HSE06 on r2SCAN geometries gives the recoil ejection of S from the surface of monolayer of MoS2 (kick 25° from the outward normal at a random open azimuth to the S atom, which has 3 S-Mo bonds to the surface and is outermost, 1.40 nm² cell at 0 K) (remark: not checked against measurements) a single-point removal energy of neutral S with no geometry optimization of 6.08 eV.
B3LYP-D4/C-PCM with no outer waters gives the aqueous [TaF7]²⁻ ion (capped trigonal prismatic, singlet) an E_ZPE of 36.0 kJ/mol, a symmetric Ta–L stretch frequency (harmonic) of 604 cm⁻¹ and a coordination number of Ta of 7.